With r2SCAN ΔSCF on r2SCAN+rVV10 geometries, we obtain for Ge(100)-(2×1) with one OH and one H coadsorbed on each dimer in a non-alternating arrangement along the row (remark: a 3p hole stands in for the 3d one) a Ge 3d5/2 core-level binding energy of an interior atom about 6 Å below the surface (relative to vacuum, calibrated against one experimental peak) of 33.84 eV.